MgO, lithium-on-magnesium substitution next to a nitrogen-on-oxygen substitution, charge +1, spin 1/2, about C1 symmetry, nucleus: Mg with 5 O at 2.04 to 2.12 Å and 1 N at 2.32 Å, 2.32 Å from the atom with the most spin, mean of 2 alike / DD-PBE0 on HSE06 geometries (remark: this charge is never the stable one; the isotropic part lacks core polarization) / A_iso(²⁵Mg) -2.38 MHz / ²⁵Mg axial hyperfine parameter b (A∥ = a + 2b) -1.13 MHz
gaseous triplet Ni(NH2)2(CO)3 / ωB97X-V (remark: a species has a lower, rearranged form; a species is a high-lying triplet, not what would really form) / net dipole moment 3.13 D
pristine Pt(111) surface, reaction BCl3 → BCl2* + Cl* (dissociative adsorption), 1.07 nm² slab cell / r2SCAN+rVV10 (remark: its electronic state is in doubt) / zero-point energy correction to the activation energy from the adsorbed state -0.01 eV / zero-point vibrational energy (ZPVE) correction to the TS energy, relative to the separated reactants -0.02 eV / zero-point energy correction to the adsorption energy before reaction -0.01 eV / ΔZPE of reaction (separated reactants → product) -0.01 eV
bare monoclinic HfO2(001), etch step Cl2(g) → Cl (on 1 Hf and 1 O) + Cl (on 2 Hf), with the surface's Hf-O formed, and Hf-O parted (Cl2 breaking its Cl-Cl bond), 1.06 nm² cell / rev-vdW-DF2//r2SCAN+rVV10 (remark: not checked against measurements; the surface is metastable, as it has a lower form) / adsorption energy before reaction (negative if bound) -0.70 eV / ΔE from the separated reactants to the product -1.51 eV
GaN, iron-on-gallium substitution next to an oxygen-on-nitrogen substitution, charge +1, spin 5/2, about Cs symmetry, nucleus: Ga with 4 N at 1.94 to 1.96 Å, 3.18 Å from the atom with the most spin, mean of 2 alike / HSE06 hybrid DFT / ⁶⁹Ga quadrupolar coupling constant CQ 6.61 MHz / η 0.74 / net unpaired spin inside the atomic Voronoi polyhedron 0.010 electrons / local s-channel spin population (PAW-sphere projection) 0.002 electrons / atomic p spin population ρp (PAW sphere) 0.005 electrons / Nd↑ − Nd↓ in the atom's PAW sphere 0.004 electrons
a Si dangling bond (backed by three C) near the interface of nitrided SiO2 on the polar faces of 4H-SiC, 0.7 Å into the 4H-SiC from interface 1, the Si face, (0001), of 4H-SiC against nitrided SiO2, total charge 0, reaction: Si-H + HF → Si-F + H2 / r2SCAN + harmonic transition-state theory (remark: one path at one site in one model; the products have a lower arrangement; only H's modes are counted; no tunnelling; not checked against measurements) / reverse H/D kinetic isotope effect at 125 °C 1.8 / reverse H/D kinetic isotope effect at 400 °C 1.9
α-cristobalite SiO2(101) surface with 4.9 single silanol groups per nm², band of the rock of CH3 bonded to C (mixed with the twist of CH2 bonded to C and Zn; the higher in wavenumber of 2 such; one mode per cell) at the reacting site after the step O-SiMe3* + ZnEt2 → O-ZnEt* + SiMe3Et (earlier: SiMe3(NMe2) binds at O-H and loses NMe2 as HNMe2), lateral cell size 1.6 nm² / r2SCAN+rVV10 (remark: such values missed their lab check in r2SCAN+rVV10; the product may have lower forms) / harmonic frequency ω 1248 cm-1 / vibrational wavenumber in the harmonic approximation with hydrogen exchanged for deuterium 973 cm-1
Si, gold on a lattice site next to interstitial sodium, charge -1, spin 1/2, about C1 symmetry, nucleus: Si with 4 Si at 2.33 to 2.36 Å, 5.94 Å from the atom with the most spin / r2SCAN on HSE06 geometries (remark: the isotropic part lacks core polarization) / isotropic hyperfine constant a(²⁹Si) -25.4 MHz / anisotropic ²⁹Si hyperfine constant b (A∥ = a + 2b) -3.71 MHz
GaP, cadmium-on-gallium substitution next to an oxygen-on-phosphorus substitution, lowest-energy configuration for each charge state / r2SCAN meta-GGA (remark: not checked against measurements) / lowest principal value of the force dipole tensor at defect charge q = 0 (positive when it dilates the crystal) -5.5 eV / P2 (q = 0), elastic dipole tensor eigenvalue with P1 ≤ P2 ≤ P3 (positive for expansion) -5.5 eV / elastic dipole tensor, max. principal value (q = 0, > 0 for expansion) -3.1 eV
bare Rh(111), band of the antisymmetric deformation of CH3 bonded to two Rh (the lower in wavenumber of 2 such; one mode per cell) at the reacting site after the step AlMe3 → AlMe2* + Me*, 1.0 nm² cell / DFT (PBEsol) (remark: not checked against measurements; the product may have lower forms) / out-of-plane IR intensity per cell 0.2 km/mol
hydroxylated wurtzite ZnO(0001), with 5.6 bridging OH per nm², surface O atom (bonded to 3 Zn, and to In of the adsorbate; 0.1 Å below the adsorbate-free surface's top heavy atom) beside the adsorbed product of the step O-H* + InEt3 → O-InEt2* + C2H6, coverage 0.92 per nm² / r2SCAN on r2SCAN+rVV10 geometries (remark: the slab has an unscreened polarization field; the product may have lower forms) / Bader charge on O in the ground state -1.27 e / atoms-in-molecules (AIM) charge on O with the core vacancy present and its charge counted -0.81 e
Co in Fm-3m, pair of C atoms occupying interstitial sites, supercell of 108 sites, d(C–C) = 2.68 Å, 2 host neighbors in common, CN(C–Co) = 6 each / RPBE on rescaled r2SCAN geometries (remark: not checked against measurements) / E_bind (> 0 attractive, < 0 repulsive) -0.092 eV
ordered Hf0.5Zr0.5O2 in Pc, sulfur-on-oxygen substitution, polar orthorhombic phase, Hf and Zr in alternate (001) planes, charge -1, spin 1/2, on the O site with 1 Hf and 2 Zr at a mean 2.11 Å, about C1 symmetry, nucleus: Zr with 7 O at 2.09 to 2.22 Å, 3.19 Å from the atom with the most spin / r2SCAN on HSE06 geometries (remark: hardly checked against measurements for such a metal; the orbital term is left out, and may be large; the isotropic part lacks core polarization; in a test radical the isotropic part was over 25% off the all-electron value) / anisotropic component (A∥ − A_iso)/2 of the ⁹¹Zr hyperfine tensor -5.84 MHz
interstitial hydrogen in amorphous indium niobium oxide (In:Nb = 5:1) / HSE06 (relaxed in HSE06) (remark: a learned potential made the glass; probably too shallow; leaves out levels buried in the valence band) / SD over sites of the filled KS level of H, q = -1 0.13 eV
(110) surface of tantalum carrying 0.8 Cl per nm² on the terrace, etch step *TaCl + *Cl → TaCl2(g) (the Ta is an adatom, and takes Cl from the terrace), lateral cell area of 1.23 nm² / RPBE//r2SCAN+rVV10 (remark: not checked against measurements; a higher saddle may lie on the way; its electronic state is in doubt) / forward activation energy 0.27 eV
gaseous HfF4(C2H4), name: (ethylene)tetrafluorohafnium / binary-encounter-Bethe (BEB) theory on G0W0 levels//ωB97X-D3(BJ) (remark: not checked against measurements) / Maxwellian-averaged ionization rate coefficient at an electron temperature of 2 eV 6.9e-17 m³/s / Maxwellian-averaged ionization rate coefficient at an electron temperature of 3 eV 9.4e-16 m³/s / Maxwellian-averaged ionization rate coefficient at an electron temperature of 5 eV 9.2e-15 m³/s / Maxwellian-averaged ionization rate coefficient at an electron temperature of 10 eV 6.5e-14 m³/s
ordered In0.5Al0.5P in P-4m2, iridium-on-aluminum substitution / r2SCAN with HSE06 band edges (remark: a lower state may be missing; such peaks were too low in GaN) / photoluminescence peak energy for radiative recombination of a valence-band hole with the defect in charge state -1 1.15 eV
the first transition state in the aqueous cleavage of the Si-O bond of Si(CH3)2(OH)-OH (a cluster model of a low-k organosilicate) by water, 3 further explicit waters, in pure water, associative path; at this point: Si-O forms and 3 H transfers / B3LYP-D4/C-PCM / Si–O distance to the leaving group 1.748 Å / absolute value of the imaginary frequency 314 cm-1 / internuclear distance of the nascent Si–O bond 1.854 Å / angle θ between the incipient bond and the bond to the leaving group (LG) 86 °
3C-SiC, phosphorus-on-silicon substitution next to a silicon vacancy defect, 3C polytype, charge -1, spin 1, about Cs symmetry, nucleus: C with 3 Si at 1.82 to 1.83 Å, with the most spin, mean of 2 alike / HSE06 hybrid DFT / carbon-13 contact hyperfine coupling 66.9 MHz / dipolar part of the ¹³C hyperfine interaction, (A∥ − A_iso)/2 23.8 MHz / net unpaired spin inside the atomic Voronoi polyhedron 0.546 electrons / local s-channel spin population (PAW-sphere projection) 0.028 electrons / atomic p spin population ρp (PAW sphere) 0.275 electrons
single interstitial Rh atom in a-Ga2O3, q = +2 e, averaged over the simulation cells / DD-PBE0 on r2SCAN geometries (remark: not checked against measurements; a learned potential made the glass; may be too low, as a lower state was found) / activation barrier for moving 10 Å from the ground-state site 3.41 eV
HCl-mediated In–P bond scission in the InP model cluster In(OH)2(H2O)-PH2 in water, extra explicit H2O: 3, etchant: 1 mol/L, preassociated, pathway: metal binds incoming ligand first / LC-ωPBE-D3(BJ)/SMD//B3LYP-D4 (remark: this method missed its lab check; includes the metal's uptake of water; the metal may hold too few waters) / reactant-complex free energy at 25 °C, referenced to the free reactants -49.4 kJ mol⁻¹ / Gibbs energy at 25 °C of transition state 1 (In–Cl formation with In–O scission) with respect to the infinitely separated reactants -32.9 kJ mol⁻¹
H-covered Ru(0001) (θ = 1 ML, fcc sites), C atom (in C8H23N2Si; bonded to 3 H and C; 4.0 Å above the adsorbate-free surface's top heavy atom; one of 2 alike) of reacted SiH2(NEt2)2 (turned into C8H23N2Si (with H from the slab, on Ru)), adsorbate coverage of 0.63 per nm² / RPBE ΔSCF on r2SCAN+rVV10 geometries (remark: its lab check passed, but had no case like this; other products may be lower; the hole is probably overscreened in this small cell) / C 1s core-level binding energy relative to EF (calibrated against one experimental peak) 285.81 eV
oxalic acid cleavage of the Zr-O bond in Zr(OH)3-OZr(OH)3, a cluster model of ZrO2, in aqueous solution, 3 additional explicit water molecules, 1 M etchant, alternative to the lowest pathway found, incoming group binds to the metal first / ωB97M-V/C-PCM//B3LYP-D4 (remark: this method missed its lab check; the vibrations don't confirm a saddle; the metal has fewer neighbors than in many solids, so may react far more easily than its film; the metal may hold too few waters; ωB97M-V's barriers on metals are below measured ones; forms with a further bridge, which can be much lower, were left out) / ΔG‡ at 25 °C (maximum rise in G from the reactants or any prior minimum) 76.3 kJ mol⁻¹
gas-phase ligand-exchange reaction VCl4 + Al(C2H5)3 → V(C2H5)Cl3 + Al(C2H5)2Cl / transition-state theory with Eckart tunneling on r2SCAN-D4//ωB97X-D3(BJ) (remark: not checked against measurements; part of the path wasn't followed, so the barrier may be higher; overstated, as the saddle lies below the reactants) / log₁₀ of the rate coefficient in cm³ molecule⁻¹ s⁻¹ at 100 °C in the high-pressure limit -12.5 / log₁₀ of the rate coefficient in cm³ molecule⁻¹ s⁻¹ at 200 °C in the high-pressure limit -13.1 / log₁₀ of the rate coefficient in cm³ molecule⁻¹ s⁻¹ at 300 °C in the high-pressure limit -13.4 / log₁₀ of the rate coefficient in cm³ molecule⁻¹ s⁻¹ at 400 °C in the high-pressure limit -13.7
Al3Hf in I4/mmm, unsupported 1.16-nm-thick nanosheet with (101) faces, made, D0₂₂ structure, 13 atomic layers, Al-terminated on both faces with the cut 0.90 Å above the next Al layer, 300 K, current along [010] / PBEsol on rescaled r2SCAN geometries (remark: not checked against measurements; partly reconstructed from the ideal cut) / ballistic electrical conductance per unit transverse length 5.64 G₀/nm / G_ballistic/A 0.375 ×10¹⁵ S/m² / ballistic G/A as a fraction of the bulk value 0.721 / fraction of bulk conductivity at the same constant scattering time 0.603
amorphous mixed oxide of indium, gallium and zinc in the atomic proportions 2:3:1, 12 O atoms (those within 4 Å of the defect) at an O vacancy (charge +2; the missing O was bonded to 2 In, 1 Ga and 1 Zn; nearest metals In at 2.1 Å, Ga at 2.2 Å, In at 2.3 Å, Zn at 2.6 Å and In at 3.2 Å) / r2SCAN meta-GGA (remark: not checked against measurements; a learned potential made the glass; without the cell's charged background, about 0.2 eV higher per unit of positive charge) / initial-state contribution to the mean oxygen 1s binding-energy shift from the same atoms in the absence of the defect 0.20 eV
IrSi in Pnma, Y on Ir's site, rich limits set by the pure elements or spontaneous vacancies, ignoring other compounds / r2SCAN meta-GGA (remark: not checked against measurements) / solution energy of Y under Ir-rich conditions, relative to bulk Y 1.11 eV / solution energy of Y under Si-rich conditions, relative to bulk Y -0.35 eV
amorphous mixed oxide of indium, gallium and zinc in the atomic proportions 1:3:6, O atom (neighbours Ga at 1.86 Å (which has 4 O), Ga at 1.88 Å (4 O), Zn at 2.02 Å (4 O), Zn at 2.18 Å (4 O); H at 2.25 Å; 2.25 Å from the defect) at interstitial H (charge -1; as H on metal; nearest metals Zn at 1.7 Å, Ga at 1.9 Å, Zn at 2.1 Å, Ga at 2.4 Å and Zn at 2.9 Å) / HSE06 on r2SCAN geometries (remark: such values missed their lab check; a learned potential made the glass; usually not the lowest form at this charge) / oxygen-17 quadrupolar coupling C_Q 3.37 MHz / quadrupole asymmetry parameter η 0.38
bare cubic TaN(100), distorted, C atom (bonded to N and 3 C; one of 2 alike) of intact adsorbed W(NtBu)2(NMe2)2, coverage 0.65 per nm² / r2SCAN ΔSCF on r2SCAN+rVV10 geometries (remark: not checked against measurements; the thin slab distorts; the surface is metastable, as it has a lower form; the slab is probably too thin, so it may be 0.4 eV off; at best metastable, as a reacted form is lower; a bond of the surface opens) / initial-state part of the C 1s shift (relative to C bonded to N and 3 C in gaseous W(NtBu)2(NMe2)2, after adding the adsorbate-free surface's work function) 0.45 eV
amorphous mixed oxide of indium, gallium and zinc in the atomic proportions 3:2:1, O atom (bonded to 3 In and 1 Ga; to 3 In without the defect; 2.24 Å from the defect) at an O vacancy holding two H (charge +2; as one H on metal and a hydroxyl; the missing O was bonded to 1 In, 1 Ga and 1 Zn; nearest metals Zn at 1.9 Å, Ga at 1.9 Å, In at 2.3 Å, Ga at 3.3 Å and In at 3.7 Å) / HSE06 on r2SCAN geometries (remark: such values missed their lab check; a learned potential made the glass) / oxygen-17 quadrupolar coupling C_Q -1.97 MHz
a Si vacancy near the interface of Si3N4 on Si(111), 7.0 Å into the Si from interface 1, at a site bonded to 4 Si / HSE06 hybrid DFT (remark: one site in one model; a nearby site is lower; a lower state of another sort isn't counted; not converged with the cell's size; this method missed its lab check) / effective correlation energy U_eff at charge state -1 0.36 eV
bare diamond(001) surface, 2×1 reconstructed, neutral S atom on C's site, 1.01 nm² slab cell / r2SCAN+rVV10 (remark: this method missed its lab check; a carrier lies partly on the slab's underside; its electronic state is in doubt; the reference's carrier lies at the surface, so it depends on that one's depth) / segregation energy to the first (top) atomic layer from the 9th (negative = energetically favored) -10.22 eV / E(layer 3, between dimer rows) − E(layer 9) -3.80 eV / ΔE(9→3) under a dimer row, negative when favorable -3.78 eV / segregation energy from the ninth to the fourth atomic layer (between the dimer rows), negative if favourable -2.73 eV / segregation energy from layer 9 to layer 4 (beneath a dimer row), negative if favorable -1.77 eV / ΔE_seg (L9 → L6), <0 favourable -0.71 eV